[r2SCAN] NaCoF₄ (Cmmm, orthorhombic), O_F defect (next to 1 Co), doped with 25% oxygen: net μ_spin per cell = 3 μB, maximum local spin moment = 2.053 μB
[PBEsol] α-PbO2-type germanium dioxide, N_O defect, 1 in every 16 substituted: net μ_spin per cell = 0.999 μB, maximum local spin moment = 0.550 μB
[PBEsol] cubic strontium hafnate (Pm3̄m, cubic), Bi_Hf defect, 1 in every 8 substituted (remark: doubtful): net μ_spin per cell = 0.407 μB, maximum local spin moment = 0.099 μB
[WC] Hg2Zn3S2Se3 (Cm), Ga substituting for Hg (next to 3 S and 1 Se), 1 in 6 (remark: doubtful): net μ_spin per cell = 0.001 μB, maximum local spin moment = 0.000 μB
[r2SCAN+rVV10] MnNiTi₂O₆ (R3, rhombohedral), Cu_Ni defect, 1 in every 4 substituted: net μ_spin per cell = 13 μB, maximum local spin moment = 3.968 μB
[r2SCAN] LiMnAs (P4/nmm, tetragonal), Li_As⁰ defect, 24-atom supercell: net μ_spin per cell = 0.000 μB, maximum local spin moment = 3.810 μB
[revPBE] anatase-type zirconia, V_Zr⁰ defect, 30-atom supercell: net μ_spin per cell = 4 μB, maximum local spin moment = 0.626 μB
[PBE] In₂CS (P3m1, trigonal), Ti_In defect (4-fold site), +1% biaxial strain in the (0001) plane (indexed on the ordered cell), 1 in 18 (remark: doubtful): net μ_spin per cell = 0.926 μB
[PBEsol] Ni20B6Sn3 (Fm-3m), Mn substituting for Ni (3-fold site), 1 in 20 (remark: doubtful: the moment doesn't fit the electron count, so bands are partly filled on this k-mesh): net μ_spin per cell = 3.125 μB, maximum local spin moment = 2.309 μB
[r2SCAN] rock-salt silver chloride (Fm3̄m, cubic), Mn_Ag defect, 1 in every 16 substituted (remark: doubtful: the moment doesn't fit the electron count, so bands are partly filled on this k-mesh): net μ_spin per cell = 4.963 μB, maximum local spin moment = 4.425 μB
[HSEsol] Cs₂Tl₂Cl₃F₃ (R3m, rhombohedral), V_Tl⁰ defect (site 2 of 2), 30-atom supercell (remark: doubtful): net μ_spin per cell = 1 μB
[LDA] Mg₂TiGeO₆ (R3, rhombohedral), V_Mg⁰ defect (site 2 of 2), 40-atom supercell: net μ_spin per cell = 2 μB, maximum local spin moment = 0.381 μB
[PBEsol] KAuCl4 (P21/c), Zn substituting for Au (site 2 of 2), 1 in 4: net μ_spin per cell = 1 μB, maximum local spin moment = 0.095 μB
[vdW-DF] SnSi5C6 (P3m1), neutral Sn vacancy, 48-atom cell (remark: doubtful: the moment doesn't fit the electron count, so bands are partly filled on this k-mesh): net μ_spin per cell = 1.112 μB, maximum local spin moment = 0.538 μB
[PBEsol] Hf₂GeSiO₈ (I4̄, tetragonal), Fᵢ⁰ defect, 24-atom supercell: net μ_spin per cell = 1 μB, maximum local spin moment = 0.337 μB
[PBE] titanium dioxide (TiO₂) (P3₁21, trigonal), P_O defect, 1 in every 18 substituted: net μ_spin per cell = 1 μB, maximum local spin moment = 0.387 μB
[PBE] ScAlCl6 (R-3), Ge substituting for Al, 1 in 4: net μ_spin per cell = 0.907 μB, maximum local spin moment = 0.196 μB
[LDA] Hf₂ZrS₆ (P3̄m1, trigonal), P_S defect (site 2 of 3), 1 in every 24 substituted (remark: doubtful): net μ_spin per cell = 0.004 μB, maximum local spin moment = 0.001 μB
[PBEsol] ScInGa₂O₆ (R3, rhombohedral), V_Ga⁰ defect (site 2 of 2), 40-atom supercell: net μ_spin per cell = 2.998 μB, maximum local spin moment = 0.352 μB
[PBEsol] InGaSe₂, Pb_Ga defect in a sheet, 1 in every 9 substituted (remark: doubtful: the moment doesn't fit the electron count, so bands are partly filled on this k-mesh): net μ_spin per cell = 0.500 μB, maximum local spin moment = 0.049 μB
[PBE] WMoSTe3 (P3m1), neutral Te vacancy (site 3 of 3), 24-atom cell (remark: doubtful): net μ_spin per cell = 0.393 μB, maximum local spin moment = 0.168 μB
[rev-vdW-DF2] WMoTe₄ (P6̄m2, hexagonal), Al_Mo defect, 1 in every 4 substituted (remark: doubtful: the moment doesn't fit the electron count, so bands are partly filled on this k-mesh): net μ_spin per cell = 2.336 μB, maximum local spin moment = 0.393 μB
[r2SCAN] Ti₂N₂O (Cmc2₁, orthorhombic), Nᵢ⁰ defect, 30-atom supercell: net μ_spin per cell = 1 μB, maximum local spin moment = 0.161 μB
[PBEsol] ringwoodite (magnesium orthosilicate), Sb_Si defect, 1 in every 4 substituted (remark: doubtful): net μ_spin per cell = 0.374 μB, maximum local spin moment = 0.079 μB
[PBE] HCu2PO5 (Pnnm), Cl substituting for O (site 2 of 4), 1 in 20 (remark: doubtful: the moment doesn't fit the electron count, so bands are partly filled on this k-mesh): net μ_spin per cell = 5.107 μB, maximum local spin moment = 0.557 μB
[LDA] TiSnS₄ (P3m1, trigonal), Bi_Sn defect, 1 in every 4 substituted (remark: doubtful): net μ_spin per cell = 0.000 μB, maximum local spin moment = 0.000 μB
[r2SCAN] kyanite (Al2SiO5) (P-1), Mg substituting for Al (site 2 of 4), 1 in 8: net μ_spin per cell = 1 μB, maximum local spin moment = 0.120 μB
[PBE] B2 CoAl (Pm-3m), Pd substituting for Co, 1 in 16: net μ_spin per cell = 0.429 μB, maximum local spin moment = 0.225 μB
[PBE] LaOH (P4/nmm, tetragonal), N_O defect, 1 in every 8 substituted (remark: doubtful): net μ_spin per cell = 1 μB
[B3LYP] In2GaP3 (P3m1), neutral P interstitial, 24-atom cell (remark: doubtful): net μ_spin per cell = 0.500 μB, maximum local spin moment = 0.090 μB
[AM05] Sc3Al2N5 (R-3m), neutral Al vacancy, 40-atom cell (remark: doubtful: the moment doesn't fit the electron count, so bands are partly filled on this k-mesh): net μ_spin per cell = 1.325 μB, maximum local spin moment = 0.207 μB
[WC] ScAl₃O₆ (R3, rhombohedral), N_O defect (site 2 of 2), doped with 8.33% nitrogen: net μ_spin per cell = 1 μB, maximum local spin moment = 0.732 μB